Relaxed structures from a DFT study of P on Ag's site at the 1/2⟨110⟩ edge dislocation in Ag (Fm-3m)

They can include metastable forms and reference structures, such as a clean host or a free molecule. Learned potentials proposed many of the starting structures, and made any amorphous part.

The defect in the perfect supercell (Ag287P), relaxed in PBEsol with the first 48 atoms held:
288
Lattice="22.9323 0 0 11.4661 21.0646 0 0 0 9.93" pbc="T T T"
Ag 5.733 7.022 0
Ag 8.6 7.022 0
Ag 11.466 7.022 0
Ag 14.333 7.022 0
Ag 10.033 2.341 0.828
Ag 18.633 9.362 0.828
Ag 21.499 9.362 0.828
Ag 24.366 9.362 0.828
Ag 21.499 16.384 0.828
Ag 8.6 4.681 1.655
Ag 11.466 4.681 1.655
Ag 20.066 11.703 1.655
Ag 22.932 11.703 1.655
Ag 10.033 0 2.483
Ag 7.166 7.022 2.483
Ag 10.033 7.022 2.483
Ag 12.899 7.022 2.483
Ag 21.499 14.043 2.483
Ag 17.199 9.362 3.31
Ag 20.066 9.362 3.31
Ag 22.932 9.362 3.31
Ag 25.799 9.362 3.31
Ag 10.033 4.681 4.138
Ag 21.499 11.703 4.138
Ag 5.733 7.022 4.965
Ag 8.6 7.022 4.965
Ag 11.466 7.022 4.965
Ag 14.333 7.022 4.965
Ag 10.033 2.341 5.793
Ag 18.633 9.362 5.793
Ag 21.499 9.362 5.793
Ag 24.366 9.362 5.793
Ag 21.499 16.384 5.793
Ag 8.6 4.681 6.62
Ag 11.466 4.681 6.62
Ag 20.066 11.703 6.62
Ag 22.932 11.703 6.62
Ag 10.033 0 7.448
Ag 7.166 7.022 7.448
Ag 10.033 7.022 7.448
Ag 12.899 7.022 7.448
Ag 21.499 14.043 7.448
Ag 17.199 9.362 8.275
Ag 20.066 9.362 8.275
Ag 22.932 9.362 8.275
Ag 25.799 9.362 8.275
Ag 10.033 4.681 9.103
Ag 21.499 11.703 9.103
Ag 8.599 0 0
Ag 11.466 -0.001 0.003
Ag 14.333 -0.001 0.003
Ag 17.199 7.02 0.001
Ag 20.066 7.021 0
Ag 22.932 7.022 0
Ag 25.799 7.021 0
Ag 8.601 14.049 0.001
Ag 22.931 14.044 0.001
Ag 25.797 14.043 0
Ag 28.662 14.041 0.001
Ag 28.668 21.061 0.002
Ag 1.426 2.332 0.823
Ag 4.298 2.338 0.826
Ag 7.166 2.341 0.826
Ag 12.898 2.34 0.831
Ag 15.765 2.337 0.832
Ag 18.635 2.331 0.828
Ag 21.497 2.335 0.827
Ag 7.167 9.362 0.829
Ag 10.032 9.362 0.829
Ag 12.899 9.362 0.828
Ag 15.765 9.363 0.827
Ag 27.233 9.364 0.828
Ag 10.033 16.399 0.82
Ag 12.912 16.378 0.831
Ag 15.77 16.384 0.824
Ag 18.635 16.385 0.825
Ag 24.365 16.383 0.826
Ag 27.228 16.383 0.831
Ag 30.085 16.376 0.834
Ag 11.456 18.725 1.639
Ag 31.535 18.725 1.648
Ag 2.864 4.676 1.654
Ag 5.733 4.68 1.655
Ag 14.332 4.681 1.656
Ag 17.201 4.675 1.656
Ag 20.067 4.679 1.655
Ag 22.931 4.68 1.654
Ag 8.599 11.704 1.655
Ag 11.464 11.706 1.654
Ag 14.331 11.704 1.655
Ag 17.2 11.703 1.653
Ag 25.798 11.701 1.655
Ag 28.664 11.703 1.655
Ag 14.326 18.724 1.653
Ag 17.196 18.726 1.653
Ag 20.066 18.725 1.654
Ag 22.933 18.724 1.654
Ag 25.802 18.723 1.656
Ag 28.67 18.724 1.658
Ag 4.298 -0.002 2.48
Ag 7.165 0.001 2.482
Ag 12.897 0 2.485
Ag 15.762 -0.001 2.486
Ag 21.496 0.008 2.492
Ag 4.299 7.021 2.481
Ag 15.766 7.02 2.482
Ag 18.633 7.02 2.483
Ag 21.499 7.021 2.482
Ag 24.364 7.021 2.482
Ag 12.9 14.044 2.482
Ag 15.767 14.044 2.48
Ag 18.633 14.043 2.481
Ag 24.365 14.043 2.482
Ag 27.23 14.042 2.483
Ag 30.098 14.041 2.484
Ag 10.033 14.051 2.478
Ag 12.892 21.061 2.477
Ag 30.1 21.062 2.484
Ag 2.865 2.337 3.31
Ag 5.732 2.34 3.309
Ag 8.598 2.341 3.309
Ag 11.464 2.341 3.312
Ag 14.33 2.341 3.314
Ag 17.198 2.338 3.314
Ag 20.063 2.341 3.313
Ag 22.931 2.341 3.312
Ag 5.733 9.363 3.31
Ag 8.6 9.363 3.311
Ag 11.466 9.363 3.311
Ag 14.332 9.362 3.31
Ag 11.467 16.387 3.303
Ag 14.336 16.385 3.311
Ag 17.203 16.385 3.307
Ag 20.068 16.385 3.31
Ag 22.933 16.384 3.31
Ag 25.799 16.383 3.31
Ag 28.663 16.384 3.317
Ag 31.532 16.386 3.304
Ag 4.301 4.68 4.137
Ag 7.168 4.681 4.137
Ag 12.899 4.682 4.138
Ag 15.766 4.681 4.139
Ag 18.633 4.681 4.139
Ag 21.499 4.679 4.139
Ag 24.366 4.681 4.139
Ag 7.166 11.703 4.137
Ag 10.034 11.706 4.137
Ag 12.9 11.703 4.137
Ag 15.767 11.703 4.137
Ag 18.633 11.702 4.136
Ag 24.364 11.703 4.138
Ag 27.232 11.704 4.138
Ag 12.892 18.724 4.134
Ag 15.765 18.725 4.136
Ag 18.633 18.725 4.136
Ag 21.499 18.724 4.138
Ag 24.365 18.723 4.139
Ag 27.233 18.724 4.14
Ag 30.105 18.724 4.14
Ag 32.965 18.724 4.137
Ag 2.868 -0.001 4.958
Ag 5.733 0.001 4.965
Ag 8.599 0 4.965
Ag 11.464 -0.001 4.966
Ag 14.329 -0.001 4.969
Ag 17.195 -0.001 4.965
Ag 17.2 7.022 4.965
Ag 20.067 7.021 4.965
Ag 22.932 7.021 4.965
Ag 25.799 7.021 4.966
Ag 8.601 14.043 4.963
Ag 11.469 14.044 4.962
Ag 14.335 14.046 4.961
Ag 17.202 14.043 4.962
Ag 20.068 14.044 4.964
Ag 22.934 14.044 4.966
Ag 25.8 14.044 4.966
Ag 28.667 14.047 4.965
Ag 11.466 21.062 4.97
Ag 31.531 21.061 4.971
Ag 1.435 2.343 5.791
Ag 4.302 2.341 5.792
Ag 7.167 2.341 5.793
Ag 12.898 2.341 5.795
Ag 15.765 2.341 5.796
Ag 18.632 2.34 5.793
Ag 21.499 2.333 5.796
Ag 7.168 9.363 5.793
Ag 10.033 9.363 5.793
Ag 12.9 9.364 5.792
Ag 15.766 9.364 5.793
Ag 27.233 9.363 5.794
Ag 10.036 16.376 5.782
Ag 12.898 16.387 5.791
Ag 15.77 16.385 5.79
Ag 18.635 16.384 5.791
Ag 24.367 16.383 5.794
Ag 27.234 16.386 5.795
Ag 30.106 16.387 5.798
Ag 2.868 4.681 6.621
Ag 5.735 4.683 6.62
Ag 14.332 4.681 6.622
Ag 17.201 4.68 6.621
Ag 20.068 4.678 6.621
Ag 22.933 4.68 6.62
Ag 8.601 11.704 6.621
Ag 11.466 11.705 6.62
Ag 14.331 11.709 6.62
Ag 17.2 11.703 6.619
Ag 25.799 11.704 6.62
Ag 28.668 11.708 6.622
Ag 11.462 18.725 6.627
Ag 14.328 18.725 6.617
Ag 17.197 18.725 6.619
Ag 20.065 18.725 6.621
Ag 22.932 18.724 6.621
Ag 25.802 18.723 6.622
Ag 28.672 18.724 6.622
Ag 31.543 18.723 6.635
Ag 1.447 0.009 7.441
Ag 4.303 0.001 7.445
Ag 7.167 0.001 7.449
Ag 18.621 0.006 7.444
Ag 4.299 7.02 7.448
Ag 15.767 7.021 7.448
Ag 18.634 7.022 7.447
Ag 21.5 7.022 7.447
Ag 24.365 7.022 7.447
Ag 10.035 14.049 7.447
Ag 15.767 14.047 7.444
Ag 18.634 14.044 7.445
Ag 24.366 14.043 7.449
Ag 27.234 14.046 7.449
Ag 12.897 14.054 7.448
Ag 12.897 -0.001 7.45
Ag 15.762 0 7.451
Ag 30.106 14.052 7.452
Ag 32.966 21.05 7.453
Ag 2.87 2.343 8.274
Ag 5.735 2.341 8.275
Ag 8.601 2.341 8.275
Ag 11.467 2.34 8.277
Ag 14.331 2.34 8.28
Ag 17.195 2.341 8.279
Ag 20.064 2.333 8.278
Ag 22.931 2.335 8.274
Ag 5.732 9.363 8.275
Ag 8.6 9.361 8.276
Ag 11.466 9.363 8.275
Ag 14.333 9.364 8.274
Ag 11.46 16.402 8.28
Ag 14.33 16.388 8.273
Ag 17.199 16.385 8.272
Ag 20.066 16.385 8.273
Ag 22.933 16.384 8.276
Ag 25.803 16.384 8.276
Ag 28.672 16.387 8.278
Ag 31.541 16.4 8.283
Ag 4.302 4.68 9.103
Ag 7.168 4.681 9.102
Ag 12.899 4.681 9.104
Ag 15.766 4.68 9.104
Ag 18.634 4.679 9.102
Ag 21.499 4.68 9.102
Ag 24.365 4.679 9.102
Ag 7.167 11.704 9.104
Ag 10.033 11.704 9.104
Ag 12.898 11.704 9.103
Ag 15.766 11.704 9.101
Ag 18.633 11.703 9.101
Ag 24.364 11.703 9.103
Ag 27.231 11.704 9.102
Ag 12.885 18.726 9.099
Ag 15.755 18.726 9.101
Ag 18.628 18.725 9.102
Ag 21.499 18.724 9.103
Ag 24.37 18.724 9.104
Ag 27.243 18.723 9.104
Ag 30.115 18.723 9.105
P 32.965 18.726 9.101
Ag 5.729 0 9.929
Ag 14.337 14.043 9.926
Ag 17.201 14.044 9.925
Ag 20.065 14.044 9.929
Ag 11.468 14.051 9.927
Ag 11.456 21.048 9.921
Ag 31.538 21.047 9.923
Ag 14.326 21.061 9.927
